First-principles data

initially clean Cu(110) with 11.2 N atoms added per nm², recoil ejection of N from the surface, 6.331 eV N recoil perpendicular to and away from the surface, outermost site, 4 N–Cu surface bonds, cell area 0.72 nm², 0 K, one run by r2SCAN molecular dynamics → site-projected magnetic moment of the N (atomic spheres) at 82.36 fs 1.91 μB
bare β-Mo2N(001), recoil ejection of N from the surface, 8.748 eV N recoil perpendicular to and away from the surface, outermost site, 5 N–Mo surface bonds, cell area 1.44 nm², 0 K, one run by r2SCAN molecular dynamics → site-projected magnetic moment of the N (atomic spheres) at 5 fs 0.00 μB, site-projected magnetic moment of the N (atomic spheres) at 10.57 fs 0.00 μB, site-projected magnetic moment of the N (atomic spheres) at 16.21 fs 0.00 μB, site-projected magnetic moment of the N (atomic spheres) at 25.56 fs 1.34 μB, site-projected magnetic moment of the N (atomic spheres) at 39.62 fs 1.67 μB, site-projected magnetic moment of the N (atomic spheres) at 56.46 fs 1.81 μB